[DFT-r2SCAN] orthorhombic Ga₂Al₄O₁₀ (space group Pnnm, no. 58): magnetic moment per atom = 0.00 μ_B/atom
[DFT-r2SCAN] monoclinic Zr₄Zn₂O (zirconium zinc oxide) (space group C2/m, no. 12), (311̄) surface: E_vac − EF = 3.82 eV
[r2SCAN+rVV10] orthorhombic CuGaSnS₄ (copper gallium tin sulfide) (space group Imma, no. 74): volume = 19.1 A^3/atom
[r2SCAN+rVV10] Si2BP (space group I-42d), (001) surface: E_surf = 1.92 J m-2
[DFT-HSE06] tetragonal In₂GeS (space group I4̄2d, no. 122): calculated band-gap energy = 0.59 eV
[DFT-r2SCAN] Mg2GaSbN4 (space group Pc): magnetic moment per atom = 0.00 μ_B/atom
[HSE06+D3] orthorhombic CrO₅P (space group Pnma, no. 62): magnetic moment per atom = 0.00 μ_B/atom
[DFT-HSE06] tetragonal TiSn₂O₄ (titanium tin oxide) (space group P4₂/mbc, no. 135): enthalpy of formation = -2.06 eV atom⁻¹